Computed values

At the r²SCAN level, BaVOF5 (Pbcm) shows a high-frequency edge of the phonon DOS of 1086 cm-1 and a highest Γ-point LO phonon wavenumber of 1086 cm-1.

At the r2SCAN+U level, hexagonal FeNaCs2F6 (#166) shows an rms thermal displacement of F atoms parallel to c at 298 K of 0.133 angstrom and a √⟨u_⊥c²⟩ of F at 298 K of 0.133 angstrom.

At the r2SCAN and r2SCAN+rVV10 level, NH4Be2(BO3)F2 (R3) shows a n (E ⊥ c) of 1.517 and a n (E ∥ c) of 1.443.

According to HSE, holes in DyCuOSe (P4/nmm) has a maximum S²σ/τ at 300 K of 18 ×10¹⁰ W/(m K² s), a maximum S²σ/τ at 600 K of 38 ×10¹⁰ W/(m K² s) and a maximum S²σ/τ at 900 K of 55 ×10¹⁰ W/(m K² s).

According to r²SCAN, the O 1s core level of pyrochlore Sn2Lu2O7 (reference: IrO2, in space group 136) has an EB referred to the valence-band maximum (VBM) of 528.19 eV, a core-level shift of -1.81 eV, an initial-state contribution to the core-level shift of -3.48 eV and a screening contribution to ΔEB of 1.66 eV.

According to r²SCAN, PtSiSb (#61) (evaluated at temperature T = 600 K) has a third-order anharmonic force in classically sampled thermal configurations as a percent of the harmonic force of 21, a four-phonon scattering as a percentage of all scattering of heat-carrying phonons of 6 and a coherence contribution to lattice thermal conductivity in percent of 2.

At the r²SCAN level, TiPr2O5 (#62) (remark: without LO-TO splitting) shows an ω_max(Γ) of 842 cm-1.

At the HSE06 with spin–orbit coupling level, mobile holes (h⁺) in AlSrGeF (#129) shows a thermopower at 900 K for a doping level of 1e+18 cm⁻³ of 51 uV/K, a thermopower at 900 K for a doping level of 1e+19 cm⁻³ of 54 uV/K, a thermopower at 900 K for a doping level of 1e+20 cm⁻³ of 77 uV/K and a thermopower at 900 K for a doping level of 1e+21 cm⁻³ of 83 uV/K.

According to r²SCAN, NaS2 (#122) has an energy-harvesting figure of merit FOM_max of 0.04 GPa.

At the r²SCAN level, Ni2HfSi2 (#139) shows an electron-phonon interaction constant λel-ph of 0.30, a relative contribution of the three lowest phonon branches to λ of 31 %, a superconducting Tc of 0.00 K, an anisotropic superconducting transition temperature of 0.00 K, a phonon-enhanced Sommerfeld coefficient of 7.1 mJ/(K² mol of formula units) and a total density of states at EF (spin up + spin down) of 0.46 per eV per atom.

According to r2SCAN with spin–orbit coupling, CuMgAs (#129) (remark: The undoped crystal's own electrons and holes change the coefficient by 10 μV/K or more up to 10¹⁹ per cm³ at 300 K, up to 10²⁰ at 600 K and up to 10²⁰ at 900 K, and the second set's often at heavier doping and lower temperature too. Those values hang on the gap, and on giving electrons and holes the same relaxation time. r2SCAN usually makes a gap too narrow. HSE06 gives these bands a gap of 0.16 eV) has a Seebeck tensor component Saa at 300 K without doping of 145 uV/K, a Seebeck tensor component Saa at 600 K without doping of 102 uV/K, a Seebeck tensor component Saa at 900 K without doping of 76 uV/K, a thermopower S (undoped, c direction, 300 K) of -49 uV/K, a thermopower S (undoped, c direction, 600 K) of -24 uV/K and a thermopower S (undoped, c direction, 900 K) of -29 uV/K.

At the r²SCAN level, CrSi2 (#70) (evaluated at temperature T = 300 K) shows a third-order anharmonic force in classically sampled thermal configurations as a percent of the harmonic force of 11, a four-phonon scattering as a percentage of all scattering of heat-carrying phonons of 5 and a coherence contribution to lattice thermal conductivity in percent of 1.